tetragonal ZrPd₅As (space group P4/mmm), neutral V_Zr, 28-atom cell, from the pure elements; PET-OMAD-S (machine-learned potential); ΔEf 3.82 eV
Sc4PtAu3 (space group Pmmm), neutral Au-on-Sc antisite (next to 4 Au, 4 Pt and 6 Sc), 32-atom cell, from the pure elements; DFT (PBEsol); ΔEf 0.07 eV
orthorhombic PbPdO₂ (space group Imma), neutral V_O, 32-atom cell, from the pure elements; MACE-MPA-0 (machine-learned potential); ΔEf 2.90 eV
tetragonal TaWMo₅ (space group I4mm), neutral Ta_Mo (site 5 of 5), 35-atom cell, from the pure elements; DFT (PBEsol); ΔEf -0.04 eV
orthorhombic CaMg₄Rh (space group Pmma), neutral Mg_Ca, 24-atom cell, from the pure elements; PET-OMAD-S (machine-learned potential); ΔEf 0.66 eV
V6CoPd (space group Pm-3), neutral Pd vacancy, 32-atom cell, from the pure elements; DFT-LDA (remark: doubtful: it includes the strain energy of another functional's geometry); ΔEf 4.02 eV
HfTaAl4 (space group F-43m), neutral Al-on-Hf antisite, 48-atom cell, from the pure elements; rSCAN (remark: doubtful: it includes the strain energy of another functional's geometry); ΔEf 1.76 eV
Ta4Rh3 (space group P6/mmm), neutral Ta vacancy (15-fold site), 28-atom cell, Rh-rich; MACE-MPA-0 (machine-learned potential); ΔEf 3.03 eV
Ta3Nb2N5 (space group P-6m2), neutral Nb vacancy, 40-atom cell, from the pure elements; DFT (PBEsol); ΔEf 3.98 eV
monoclinic MgGa₂SnN₄ (space group Pm), neutral V_Ga (site 2 of 2), 32-atom cell, from the pure elements; MACE-MPA-0 (machine-learned potential); ΔEf 7.01 eV
trigonal ZrPt₃Se₅Te₃ (space group P3m1), neutral V_Se (site 1 of 5), 36-atom cell, from the pure elements; optB88-vdW (remark: doubtful: it includes the strain energy of another functional's geometry); ΔEf 1.92 eV
rhombohedral Ga₂Al₅As₄Sb₃ (space group R3m), neutral Sb_As (site 1 of 4), 42-atom cell, from the pure elements; HSE06 hybrid DFT (remark: doubtful: it includes the strain energy of another functional's geometry); ΔEf 0.43 eV
orthorhombic Hf₅NbRu₆ (space group Immm), neutral V_Hf (site 2 of 3), 24-atom cell, from the pure elements; r2SCAN-L (remark: doubtful: it includes the strain energy of another functional's geometry); ΔEf 3.15 eV
tetragonal Ba₂Pd₄ZnAs₃ (space group P4̄m2), neutral Zn_As (4-fold site), 30-atom cell, from the pure elements; OFR2 (remark: doubtful: it includes the strain energy of another functional's geometry); ΔEf 0.99 eV
monoclinic Mg₃Cu₈In (space group Cm), neutral Cu_Mg (next to 12 Cu, 1 In and 3 Mg), 36-atom cell, from the pure elements; DFT (PBEsol); ΔEf 0.96 eV
hexagonal MgZr₆Sn (space group P6̄m2), neutral Snᵢ, 24-atom cell, from the pure elements; HSE06 hybrid DFT (remark: doubtful: it includes the strain energy of another functional's geometry); ΔEf 2.74 eV